Calculations on the reaction Ru(CH3)(Cp)* → Ru(CH3)* + (Cp)* on Ru(0001) with harmonic transition-state theory on rev-vdW-DF2 (remark: this method missed its lab check on barriers; DFT didn't follow the whole path) yield a log10 of the forward rate constant in s⁻¹ (200 °C) of 8.1, a log10 of the forward rate constant in s⁻¹ (300 °C) of 9.0, a log10 of the forward rate constant in s⁻¹ (400 °C) of 9.7 and a log10 of the backward rate constant in s⁻¹ (300 °C, per site at unit coverages) of 4.6.

Calculations on the reaction CCHCHCHC* → CHCHCHC* + C* on Al-terminated γ-TiAl(110) with harmonic transition-state theory on optB88-vdW//rev-vdW-DF2 (remark: the same calculation in rev-vdW-DF2 missed its lab check on barriers) yield a log10 of the forward rate constant in s⁻¹ (200 °C) of -3.8, a log10 of the forward rate constant in s⁻¹ (300 °C) of -1.0, a log10 of the forward rate constant in s⁻¹ (400 °C) of 1.0 and a log10 of the backward rate constant in s⁻¹ (300 °C, per site at unit coverages) of 0.4.

Calculations on the reaction CH2CHNH* → CH2CHN* + H* on Al/Ni-terminated NiAl(110) with harmonic transition-state theory on RPBE//rev-vdW-DF2 yield a log10 of the forward rate constant in s⁻¹ (200 °C) of 6.7, a log10 of the forward rate constant in s⁻¹ (300 °C) of 8.1, a log10 of the forward rate constant in s⁻¹ (400 °C) of 9.1 and a log10 of the backward rate constant in s⁻¹ (300 °C, per site at unit coverages) of 6.5.

With harmonic transition-state theory on r2SCAN+rVV10//rev-vdW-DF2, we obtain for the decomposition of adsorbed cyclo[CH2CH2CH2CH2CHCH] to adsorbed cyclo[CH2CH2CH2CHCHCH] and adsorbed H on Si-terminated tetragonal WSi2(112) (remark: the same calculation in rev-vdW-DF2 missed its lab check on barriers) a log10 of the forward rate constant in s⁻¹ (200 °C) of 6.7, a log10 of the forward rate constant in s⁻¹ (300 °C) of 7.9, a log10 of the forward rate constant in s⁻¹ (400 °C) of 8.8, a log10 of the backward rate constant in s⁻¹ (300 °C, per site at unit coverages) of 5.1 and a log10 of the reaction probability per collision from the gas (300 °C) of 0.0.

With harmonic transition-state theory on rev-vdW-DF2, we obtain for the surface reaction IrCl3(ads) + Zn(ads) → IrCl2(ads) + ZnCl(ads) on Ir(111) (remark: this method missed its lab check on barriers; the saddle is only one stage's, and another may be higher; DFT didn't follow the whole path) a log10 of the forward rate constant in s⁻¹ (200 °C, per site at unit coverages) of 11.8, a log10 of the forward rate constant in s⁻¹ (300 °C, per site at unit coverages) of 11.9 and a log10 of the forward rate constant in s⁻¹ (400 °C, per site at unit coverages) of 12.0.

Calculations on the reaction C2H6* → 2 CH3* on N-terminated ε-TaN(10-11) with harmonic transition-state theory on RPBE//rev-vdW-DF2 yield a log10 of the forward rate constant in s⁻¹ (200 °C) of -8.0, a log10 of the forward rate constant in s⁻¹ (300 °C) of -4.4, a log10 of the forward rate constant in s⁻¹ (400 °C) of -1.9, a log10 of the backward rate constant in s⁻¹ (300 °C, per site at unit coverages) of -12.4 and a log10 of the reaction probability per collision from the gas (300 °C) of -19.9.

Calculations on the reaction cyclo[C(CH2CH3)CH2CH2CH2CH2]* → cyclo[C(CH2CH3)CH2CH2CH2CH]* + H* on Al/Co-terminated CoAl(110) with harmonic transition-state theory on optB88-vdW//rev-vdW-DF2 (remark: the same calculation in rev-vdW-DF2 missed its lab check on barriers; no saddle, as the path falls straight to the products) yield a log10 of the forward rate constant in s⁻¹ (200 °C) of 12.4, a log10 of the forward rate constant in s⁻¹ (300 °C) of 12.5, a log10 of the forward rate constant in s⁻¹ (400 °C) of 12.5 and a log10 of the backward rate constant in s⁻¹ (300 °C, per site at unit coverages) of 4.2.

Calculations on the elementary step HCl* → Cl* + H* on C/Mo(110) (C precoverage 5.3 nm⁻²) (in-plane cell area 1.12 nm²) with harmonic transition-state theory on r2SCAN+rVV10//rev-vdW-DF2 (remark: the same calculation in rev-vdW-DF2 missed its lab check on clean surfaces' barriers; an adsorbed state may be short-lived; the layer has a lower arrangement that the search missed; the saddle is mainly another motion than the bond's breaking) yield a log10 of the forward rate constant in s⁻¹ (200 °C) of 12.3, a log10 of the forward rate constant in s⁻¹ (300 °C) of 12.4 and a log10 of the forward rate constant in s⁻¹ (400 °C) of 12.4.

With harmonic transition-state theory on RPBE//rev-vdW-DF2, we obtain for MoO(NH2)Cl4* → MoO(HCl)(NH)Cl3* on the Mo/N-terminated β-Mo2N(001) surface a log10 of the forward rate constant in s⁻¹ (200 °C) of -4.0, a log10 of the forward rate constant in s⁻¹ (300 °C) of -0.9, a log10 of the forward rate constant in s⁻¹ (400 °C) of 1.3 and a log10 of the backward rate constant in s⁻¹ (300 °C) of 0.8.

With harmonic transition-state theory on r2SCAN+rVV10//rev-vdW-DF2, we obtain for bond cleavage in TiF4* giving TiF3* + F* on Si-terminated C54-TiSi2(111) after preadsorption of 17.6 Ti atoms nm⁻² (in-plane cell area 1.36 nm²) (remark: the same calculation in rev-vdW-DF2 missed its lab check on clean surfaces' barriers; the program warned about an electronic state; the saddle has no imaginary mode on a rigid slab; may be too fast, as any rise to the separated fragments isn't counted) a log10 of the forward rate constant in s⁻¹ (200 °C) of 11.0, a log10 of the forward rate constant in s⁻¹ (300 °C) of 11.3 and a log10 of the forward rate constant in s⁻¹ (400 °C) of 11.5.

Calculations on the reaction MoCp2* + H* → Mo(Cp)* + CpH* on Si-terminated tetragonal MoSi2(112) with harmonic transition-state theory on rev-vdW-DF2 (remark: this method missed its lab check on barriers; the surface itself rearranges; the saddle is only one stage's, and another may be higher; DFT didn't follow the whole path) yield a log10 of the forward rate constant in s⁻¹ (200 °C, per site at unit coverages) of -0.3, a log10 of the forward rate constant in s⁻¹ (300 °C, per site at unit coverages) of 2.0, a log10 of the forward rate constant in s⁻¹ (400 °C, per site at unit coverages) of 3.6 and a log10 of the backward rate constant in s⁻¹ (300 °C, per site at unit coverages) of -14.7.

With harmonic transition-state theory on RPBE//rev-vdW-DF2, we obtain for the reaction AlH(Me-amd)* → Al(Me-amd)* + H* on Rh(111) (Me-amd: N,N'-dimethylacetamidinate) a log10 of the forward rate constant in s⁻¹ (200 °C) of 13.0, a log10 of the forward rate constant in s⁻¹ (300 °C) of 13.1, a log10 of the forward rate constant in s⁻¹ (400 °C) of 13.1 and a log10 of the backward rate constant in s⁻¹ (300 °C, per site at unit coverages) of 12.9.

With harmonic transition-state theory on RPBE//rev-vdW-DF2, we obtain for Ti(CH3)(a) → Ti(CH2)(a) + H(a) on the Al-terminated (110) face of Al3Ti (remark: the barrier may be too low, as DFT didn't follow the whole path) a log10 of the forward rate constant in s⁻¹ (200 °C) of 4.8, a log10 of the forward rate constant in s⁻¹ (300 °C) of 6.1 and a log10 of the forward rate constant in s⁻¹ (400 °C) of 7.1.

Calculations on the reaction Ni(tmeda)Cl2* + H* → Ni(tmeda)Cl* + HCl* on Ni/Si-terminated NiSi(111) (tmeda: tetramethylethylenediamine) with harmonic transition-state theory on rev-vdW-DF2 (remark: this method missed its lab check on barriers; only an estimate, as no saddle converged; further bonds break past the saddle) yield a log10 of the forward rate constant in s⁻¹ (200 °C, per site at unit coverages) of 2.7, a log10 of the forward rate constant in s⁻¹ (300 °C, per site at unit coverages) of 4.5, a log10 of the forward rate constant in s⁻¹ (400 °C, per site at unit coverages) of 5.7 and a log10 of the backward rate constant in s⁻¹ (300 °C, per site at unit coverages) of 2.2.

Calculations on the reaction Al(N(CH3)2)(CH3)* → Al(CH3)* + N(CH3)2* on W(110) with harmonic transition-state theory on optB88-vdW//rev-vdW-DF2 (remark: the same calculation in rev-vdW-DF2 missed its lab check on barriers) yield a log10 of the forward rate constant in s⁻¹ (200 °C) of 9.2, a log10 of the forward rate constant in s⁻¹ (300 °C) of 9.8, a log10 of the forward rate constant in s⁻¹ (400 °C) of 10.2 and a log10 of the backward rate constant in s⁻¹ (300 °C, per site at unit coverages) of 7.7.

With harmonic transition-state theory on RPBE//rev-vdW-DF2, we obtain for CHCHCHCCH(a) → CHCCHCHC(a) + H(a) on the Si-terminated (10-12) face of NbSi2 a log10 of the forward rate constant in s⁻¹ (200 °C) of 3.7, a log10 of the forward rate constant in s⁻¹ (300 °C) of 5.3, a log10 of the forward rate constant in s⁻¹ (400 °C) of 6.5 and a log10 of the backward rate constant in s⁻¹ (300 °C, per site at unit coverages) of 6.0.

Calculations on the reaction Ti(CH3CH(CH3)O)* → Ti* + CH3CH(CH3)O* on N/Ti-terminated TiN(100) with harmonic transition-state theory on RPBE//rev-vdW-DF2 yield a log10 of the forward rate constant in s⁻¹ (200 °C) of -3.2, a log10 of the forward rate constant in s⁻¹ (300 °C) of -0.4, a log10 of the forward rate constant in s⁻¹ (400 °C) of 1.5 and a log10 of the backward rate constant in s⁻¹ (300 °C, per site at unit coverages) of 9.7.

With harmonic transition-state theory on RPBE//rev-vdW-DF2, we obtain for the reaction CoCp(CO)2* + H* → Co(CO)2* + CpH* on Si-terminated CoSi2(111) (remark: DFT didn't follow the whole path) a log10 of the forward rate constant in s⁻¹ (200 °C, per site at unit coverages) of -2.1, a log10 of the forward rate constant in s⁻¹ (300 °C, per site at unit coverages) of 0.5, a log10 of the forward rate constant in s⁻¹ (400 °C, per site at unit coverages) of 2.4 and a log10 of the backward rate constant in s⁻¹ (300 °C, per site at unit coverages) of -5.5.

With harmonic transition-state theory on optB88-vdW//rev-vdW-DF2, we obtain for the dissociation of adsorbed AlFI3 into adsorbed AlI3 and F on the Al/Rh-terminated RhAl(110) surface (remark: the same calculation in rev-vdW-DF2 missed its lab check on barriers; an adsorbate has partly split; only an estimate, as no saddle converged; further bonds break past the saddle) a log10 of the forward rate constant in s⁻¹ (200 °C) of -1.0, a log10 of the forward rate constant in s⁻¹ (300 °C) of 1.4 and a log10 of the forward rate constant in s⁻¹ (400 °C) of 3.1.

Calculations on the reaction AlCpCl* → AlCl* + (Cp)* on Al/Sc-terminated Al3Sc(111) with harmonic transition-state theory on optB88-vdW//rev-vdW-DF2 (remark: the same calculation in rev-vdW-DF2 missed its lab check on barriers) yield a log10 of the forward rate constant in s⁻¹ (200 °C) of 8.6, a log10 of the forward rate constant in s⁻¹ (300 °C) of 9.2, a log10 of the forward rate constant in s⁻¹ (400 °C) of 9.7 and a log10 of the backward rate constant in s⁻¹ (300 °C, per site at unit coverages) of 4.6.

With harmonic transition-state theory on rev-vdW-DF2, we obtain for the dissociation of adsorbed CH3CH2CH2C into adsorbed CH3CH2CHC and H on the Co/Si-terminated CoSi(100) surface (remark: this method missed its lab check on barriers) a log10 of the forward rate constant in s⁻¹ (200 °C) of 7.1, a log10 of the forward rate constant in s⁻¹ (300 °C) of 8.2, a log10 of the forward rate constant in s⁻¹ (400 °C) of 9.1 and a log10 of the backward rate constant in s⁻¹ (300 °C, per site at unit coverages) of 10.0.

Calculations on the CHCHCCCH* → CHCCCH* + CH* step on the Si-terminated IrSi(011) surface, indexed with b < a < c with harmonic transition-state theory on RPBE//rev-vdW-DF2 yield a log10 of the forward rate constant in s⁻¹ (200 °C) of -6.6, a log10 of the forward rate constant in s⁻¹ (300 °C) of -3.2, a log10 of the forward rate constant in s⁻¹ (400 °C) of -0.8 and a log10 of the backward rate constant in s⁻¹ (300 °C, per site at unit coverages) of 10.0.

Calculations on the reaction SiH2F* → SiHF* + H* on Si-terminated MnP-type RhSi(011) (axes b < a < c) with harmonic transition-state theory on rev-vdW-DF2 (remark: this method missed its lab check on barriers; the saddle is mainly another motion than the bond's breaking) yield a log10 of the forward rate constant in s⁻¹ (200 °C) of 11.3, a log10 of the forward rate constant in s⁻¹ (300 °C) of 11.6, a log10 of the forward rate constant in s⁻¹ (400 °C) of 11.8 and a log10 of the backward rate constant in s⁻¹ (300 °C, per site at unit coverages) of 9.9.

Calculations on the reaction N(CH3)2* → CH3NCH2* + H* on Si-terminated ZrSi2(021) (axes c < a < b) with harmonic transition-state theory on RPBE//rev-vdW-DF2 yield a log10 of the forward rate constant in s⁻¹ (200 °C) of -0.3, a log10 of the forward rate constant in s⁻¹ (300 °C) of 2.0, a log10 of the forward rate constant in s⁻¹ (400 °C) of 3.7 and a log10 of the backward rate constant in s⁻¹ (300 °C, per site at unit coverages) of 4.4.